Within r2SCAN, TiFePb (space group Cmcm, orthorhombic) is found to have a density of electronic states g(E) within roughly 0.4 eV on either side of the Fermi level of 0.827 states/eV per atom and a maximum local spin moment of 2.408 μB.